Simulation summary

Crystal	Case	Method	Remark	Result
bare (11-20) face of 4H-SiC	surface Si atom (bonded to 3 C, and to C of the adsorbate; 0.1 Å below the adsorbate-free surface's top heavy atom) beside intact adsorbed acetylacetone (enol), coverage = 0.93/nm2	r²SCAN+rVV10	at best metastable, as a reacted form is lower	min. Si-C bond distance 1.82 Å; distance from Si to its farthest bonded C neighbor 1.89 Å; d(Si–C_ads) 1.92 Å
α-cristobalite SiO2(101) with 4.9 single silanols per nm²	Si atom (in C6H18SbSi2Sn; bonded to 3 C and Sb; one of 2 alike) of the adsorbed product of the step O-SnCl* + Sb(SiMe3)3 → O-Sn(Sb(SiMe3)2)* + SiMe3Cl (earlier: SnCl2 binds at O-H and loses Cl as HCl), coverage 0.61 per nm²	r²SCAN+rVV10	the product may have lower forms	min. Si-C bond distance 1.87 Å; distance from Si to its farthest bonded C neighbor 1.88 Å; bond distance R(Si–Sb) 2.58 Å; vertical distance above the highest heavy atom of the adsorbate-free surface 4.5 Å